- rhombohedral Be<sub>3</sub>ZnSTe<sub>3</sub> (space group R3m): RPBE electron effective mass 0.26 m_e
- Al2TaNbO8 (space group Cm): LDA electron effective mass 1.35 m_e
- orthorhombic ordered Zn<sub>0.75</sub>Cd<sub>0.25</sub>Se<sub>0.5</sub>S<sub>0.25</sub>Te<sub>0.25</sub> (space group Pmm2): PBE electron effective mass 0.09 m_e
- hexagonal ordered GaTe<sub>0.5</sub>Se<sub>0.5</sub> (space group P6<sub>3</sub>mc), 2D form, 3 layers thick: revTPSS electron effective mass 0.15 m_e
- monoclinic ScAl<sub>4</sub>InN<sub>6</sub> (space group C2/m): SCAN electron effective mass 0.60 m_e
- orthorhombic LaY<sub>2</sub>NbO<sub>7</sub> (space group Cmcm): PBE (remark: doubtful) electron effective mass 1.61 m_e
- tetragonal ordered CsAuI<sub>2.5</sub>Cl<sub>0.5</sub> (space group I4mm): PBE electron effective mass 0.25 m_e
- K4Ag2AsP (space group Amm2): PBE electron effective mass 0.38 m_e
- tetragonal YLuNi<sub>2</sub>Sb<sub>2</sub> (space group P-4m2): LDA (remark: doubtful: the gap is so narrow that the bands may be inverted) electron effective mass 0.71 m_e
- rhombohedral Hf<sub>3</sub>S<sub>5</sub>Se (space group R3), 2D form, 3 layers thick: PBEsol electron effective mass 0.43 m_e
- La2Zr2O7 (space group Fd-3m): r2SCAN electron effective mass 1.07 m_e
- monoclinic ordered MgSn<sub>0.5</sub>Ge<sub>0.5</sub>O<sub>2</sub> (space group Pm): PBE+D3(BJ) (remark: doubtful) electron effective mass 0.56 m_e
- trigonal palladium thiophosphate (Pd<sub>3</sub>P<sub>2</sub>S<sub>8</sub>) (space group P-3m1), 2D form, 2 layers thick: LDA electron effective mass 2.09 m_e
- PbCdSe2 (space group Pmn21): PBE+D3(BJ) (remark: doubtful) electron effective mass 0.25 m_e
- rhombohedral SnPbZrTiO<sub>6</sub> (space group R3m): revPBE+U electron effective mass 1.52 m_e
- monoclinic CsRbTeSe<sub>4</sub> (space group Cm): MS2 electron effective mass 0.46 m_e
- orthorhombic ScBi<sub>3</sub>O<sub>4</sub>Se<sub>2</sub> (space group Amm2): LDA electron effective mass 0.53 m_e
- Sc3In3Ga2BAl3N12 (space group P3): r2SCAN electron effective mass 0.25 m_e
- monoclinic ordered GaSe<sub>0.75</sub>S<sub>0.25</sub> (space group Cm): PBEsol+D3 electron effective mass 0.14 m_e
- monoclinic ordered Sb<sub>2</sub>Se<sub>1.5</sub>Te<sub>1.5</sub> (space group C2/m), 2D form, 2 layers thick: SCAN electron effective mass 0.10 m_e
- tetragonal Ge<sub>2</sub>CO<sub>2</sub> (space group I-4m2), 2D form, 3 layers thick: PBE+D3(BJ) electron effective mass 0.29 m_e
- rhombohedral ordered Mg<sub>0.5</sub>Zn<sub>0.5</sub>O (space group R-3m): PBE electron effective mass 0.27 m_e
- monoclinic ordered Cd<sub>0.75</sub>Zn<sub>0.25</sub>S (space group Cm): r2SCAN electron effective mass 0.17 m_e
- cubic Ag<sub>8</sub>SO<sub>3</sub> (space group F-43m): r²SCAN+D3(BJ)-ATM electron effective mass 0.44 m_e